orthorhombic yttrium bismuth telluride (Y2BiTe4) (space group Imma, No. 74)
functional: r²SCAN+rVV10
density: 6.17 g/cm^3
formation energy with respect to competing phases: 115 meV per atom
cohesive energy of the solid: 4.19 eV per atom
total DOS at the Fermi energy: 0.39 per eV per atom

hexagonal sodium niobium telluride (NaNbTe2) (space group P63/mmc, No. 194)
functional: r²SCAN+rVV10
density: 6.14 g/cm^3
formation energy with respect to competing phases: 21 meV per atom
cohesive energy of the solid: 3.96 eV per atom

α-molybdenum(IV) telluride
functional: r²SCAN+rVV10
density: 7.39 g/cm^3
formation energy with respect to competing phases: 13 meV per atom
cohesive energy of the solid: 3.96 eV per atom
measured: density = 7.7 g/cm³ (hexagonal, 298 K), cohesive energy = 4.05 eV per atom (heats of formation)

rhombohedral cobalt gold oxide (CoAuO2) (space group R-3m, No. 166)
functional: r²SCAN+U
density: 10.88 g/cm^3
formation energy with respect to competing phases: -37 meV per atom

trigonal Nb4C3Cl2 (space group P-3m1, No. 164)
functional: r²SCAN+D4
density: 6.31 g/cm^3
formation energy with respect to competing phases: 18 meV per atom
total DOS at the Fermi energy: 0.33 per eV per atom

orthorhombic BeAu2SiS4 (space group I222, No. 23)
functional: r²SCAN
density: 5.56 g/cm^3
formation energy with respect to competing phases: 49 meV per atom
cohesive energy of the solid: 3.97 eV per atom

(SF3)(BF4) (space group F23)
functional: r²SCAN+rVV10
density: 1.65 g/cm^3
formation energy with respect to competing phases: 56 meV per atom
cohesive energy of the solid: 4.02 eV per atom

monoclinic iron vanadium oxide (FeV2O6) (space group C2/c, No. 15)
functional: r²SCAN+U
density: 3.37 g/cm^3
formation energy with respect to competing phases: 26 meV per atom

hexagonal ordered Ta1.5Nb0.5N3 (space group P63/mcm, No. 193)
functional: r²SCAN+rVV10
density: 9.97 g/cm^3
formation energy with respect to competing phases: 299 meV per atom
cohesive energy of the solid: 7.09 eV per atom
total DOS at the Fermi energy: 0.35 per eV per atom

Ta2Fe4ZnSn (space group P4/mmm)
functional: r²SCAN+rVV10
density: 11.41 g/cm^3
formation energy with respect to competing phases: 76 meV per atom
cohesive energy of the solid: 5.20 eV per atom
total DOS at the Fermi energy: 0.42 per eV per atom

SbSe (space group R-3m)
functional: rev-vdW-DF2
density: 5.90 g/cm^3
formation energy with respect to competing phases: 5 meV per atom
total DOS at the Fermi energy: 0.04 per eV per atom

trigonal Sc3Ni2AuSiSb2 (space group P3m1, No. 156)
functional: r²SCAN
density: 7.00 g/cm^3
formation energy with respect to competing phases: 52 meV per atom
cohesive energy of the solid: 4.74 eV per atom

orthorhombic rubidium indium arsenide (Rb3InAs2) (space group Ibam, No. 72)
functional: r²SCAN+rVV10
density: 4.00 g/cm^3
formation energy with respect to competing phases: -15 meV per atom
cohesive energy of the solid: 2.46 eV per atom

Heusler Ru2TaGa (space group Fm-3m, No. 225)
functional: r²SCAN
density: 12.93 g/cm^3
formation energy with respect to competing phases: -170 meV per atom
cohesive energy of the solid: 6.50 eV per atom

tetragonal niobium molybdenum germanide (Nb2Mo3Ge3) (space group I4/m, No. 87)
functional: r²SCAN
density: 9.17 g/cm^3
formation energy with respect to competing phases: 6 meV per atom
cohesive energy of the solid: 5.49 eV per atom
total DOS at the Fermi energy: 0.51 per eV per atom

tetragonal rubidium silver hydride (RbAgH3) (space group I4/mmm, No. 139)
functional: r²SCAN+rVV10
density: 4.36 g/cm^3
formation energy with respect to competing phases: 81 meV per atom
cohesive energy of the solid: 2.23 eV per atom

hexagonal niobium molybdenum carbide (NbMoC2) (space group P63/mmc, No. 194)
functional: r²SCAN
density: 8.23 g/cm^3
formation energy with respect to competing phases: 113 meV per atom
cohesive energy of the solid: 7.11 eV per atom
total DOS at the Fermi energy: 0.54 per eV per atom

rhombohedral intermetallic Ca2Cu3Zn8Al6 (space group R-3m, No. 166)
functional: r²SCAN
density: 5.29 g/cm^3
formation energy with respect to competing phases: 24 meV per atom
cohesive energy of the solid: 2.84 eV per atom
total DOS at the Fermi energy: 0.21 per eV per atom

rhombohedral ordered ScSe0.5S0.5 (space group R-3m, No. 166)
functional: r²SCAN
density: 4.38 g/cm^3
formation energy with respect to competing phases: 41 meV per atom
total DOS at the Fermi energy: 0.48 per eV per atom

tetragonal copper beryllium telluride (Cu3BeTe4) (space group I-42m, No. 121)
functional: r²SCAN+rVV10
density: 6.16 g/cm^3
formation energy with respect to competing phases: 47 meV per atom
cohesive energy of the solid: 3.41 eV per atom
total DOS at the Fermi energy: 0.51 per eV per atom

orthorhombic potassium osmate(VI) (space group Pbam, No. 55)
functional: r²SCAN+rVV10
density: 5.32 g/cm^3
formation energy with respect to competing phases: 49 meV per atom
cohesive energy of the solid: 4.67 eV per atom

Hf4B2N3 (space group P-3m1)
functional: r²SCAN
density: 12.98 g/cm^3
formation energy with respect to competing phases: 37 meV per atom
cohesive energy of the solid: 7.40 eV per atom
total DOS at the Fermi energy: 0.23 per eV per atom

tetragonal beryllium dichloride (space group I-42d, No. 122)
functional: r²SCAN+rVV10
density: 2.21 g/cm^3
formation energy with respect to competing phases: 6 meV per atom
cohesive energy of the solid: 3.87 eV per atom
measured: BeCl2 (phase not stated): density = 1.899 g/cm³ (298 K), cohesive energy = 3.6555 eV per atom (298.15 K, enthalpy of atomisation at 298 K)

LuVWO6 (space group Pna21)
functional: r²SCAN+U
density: 8.23 g/cm^3
formation energy with respect to competing phases: -7 meV per atom